Calculated properties

HgBe₇Te₈ (#5) was studied in r2SCAN+rVV10, where its crystal density equals 5.60 g cm⁻³, its energy relative to competing phases equals 19 meV atom⁻¹ and its cohesive energy of the solid equals 3.39 eV/atom.
Ag₁₉Te₂ (#115) was studied in r2SCAN+rVV10, where its crystal density equals 9.50 g cm⁻³, its energy relative to competing phases equals 45 meV atom⁻¹, its cohesive energy of the solid equals 3.08 eV/atom and its D(E_F) equals 0.32 per eV per atom.